Calculated properties

Formula  Symmetry  Method  Remark  Bulk-to-shear modulus ratio  Longitudinal elastic wave velocity (v_l) [km/s]  Shear-wave speed c_s [km/s]  Average sound speed v_avg [km/s]  T_Debye [K]  κ_min [W/m·K]  expt.
LaS2  Pnma, #62  DFT (r2SCAN)  -  1.75  5.10  2.91  3.23  337  0.74  -
Sr2VO(AsO4)2  Cc, #9  r²SCAN+U  -  2.05  5.74  3.12  3.48  441  1.2  -
Hf  Cmcm, #63  DFT (r2SCAN)  metallic, and in good metals electrons carry most of the heat  1.92  3.71  2.06  2.29  243  0.55  Hf (P63/mmc): longitudinal speed of sound 3.67 km/s (298 K), Debye temperature 252 K (low-temperature value); Hf (hcp, P63/mmc): transverse speed of sound 2000 m/s
Ca2ZnMoO6  P21/c, #14  DFT (r2SCAN)  -  2.29  7.12  3.74  4.18  550  1.6  -